First-principles data

amorphous InGaZnO4 of low density (5.24 g/cm³), In atom (bonded to 5 O at 2.01 to 2.51 Å), defect-free, quenched sample 6; DFT (r2SCAN) (remark: such values missed their lab check, which had only other elements; a learned potential made the glass); ¹¹⁵In nuclear quadrupole coupling constant (C_Q) 284 MHz; EFG asymmetry parameter η 0.32